First-principles data

compound, system, functional, remark, result
gaseous Ni(CO)4, 10 Pa in 100 Pa N2, unimolecular rate theory on ωB97M-V//PBE0-D3(BJ), "this method missed its lab check on main-group rates; unsure, as CCSD(T) disagrees", log10 of an upper bound on the total one-step unimolecular decomposition rate in s⁻¹ (100 °C) 2.5; log10 of an upper bound on the total one-step unimolecular decomposition rate in s⁻¹ (200 °C) 4.4; log10 of an upper bound on the total one-step unimolecular decomposition rate in s⁻¹ (300 °C) 5.4; log10 of an upper bound on the total one-step unimolecular decomposition rate in s⁻¹ (400 °C) 6.0
"monoclinic (P21/c) HfO2 with Al on 12.5% of the cation sites and compensating vacancies on 3.12% of the O sites, with the dopants clustered on neighbouring sites", "stress-free, Hf28Al4O62 cell", r²SCAN, not checked against measurements, shortest edge of the pseudocubic cell 5.088 Å; middle edge of the pseudocubic cell 5.118 Å; longest edge of the pseudocubic cell 5.271 Å
gaseous Ir(thd), "name: (2,2,6,6-tetramethyl-3,5-heptanedionato)iridium", r²SCAN-D4//ωB97X-D3(BJ), not checked against measurements, vertical ionization energy 6.68 eV; adiabatic ionization energy 6.66 eV; vertical electron affinity 0.61 eV
gaseous (tert-butylimido)tris(diethylamido)tantalum (Ta(NtBu)(NEt2)3), "C atom (bonded to 3 H and C; C-C 1.53 Å; one of 3 alike), isolated, in vacuum", RPBE ΔSCF on r²SCAN+rVV10 geometries, "its lab check passed, but lacked some of these elements", "core-level C 1s binding energy (from the vacuum level, calibrated to one measured line) 289.65 eV; core-level C 1s binding-energy shift (relative to C bonded to 4 H in gaseous CH4) -1.19 eV"